Calculated properties

According to DFT (PBE), tetragonal MgLaScO4 in I4mm has a me* of 0.61 m_0.
At the DFT (PBE) level, tetragonal Zn2STe in P-4m2 (-1% biaxial strain in the (001) plane) (remark: doubtful) shows an average electronic part of the relative permittivity of 7.709.
According to MS2, monoclinic MnFe3 in P2/m (remark: doubtful: it includes the strain energy of another functional's geometry) has a formation energy of 0.0 eV/atom.
At the DFT (PBEsol) level, orthorhombic ScAlN2 in Pna2_1 shows a mean atomic volume of 12 Å³ per atom.
According to DFT (r2SCAN), hexagonal RhCo in P6_3/mmc has a density of electronic states g(E) within roughly 0.4 eV on either side of the Fermi level of 0.893 states/eV per atom, an electron spin polarization in an energy window around EF of -46.78 % and a largest on-site spin moment of 2.114 μ_B.
According to DFT (PBE), Cr3Si-type Nb3Rh has a density of electronic states g(E) within roughly 0.2 eV on either side of the Fermi level of 0.764 states/eV per atom.
According to DFT (r2SCAN), orthorhombic ScTiGa2 in Pmm2 has a density of electronic states g(E) within roughly 0.2 eV on either side of the Fermi level of 0.997 states/eV per atom and an average Fermi velocity of 2.464 10⁵ m/s.
According to DFT (PBE), Mo (at 8 GPa) has a density of electronic states g(E) within roughly 0.2 eV on either side of the Fermi level of 0.614 states/eV per atom and an average Fermi velocity of 8.071 10⁵ m/s.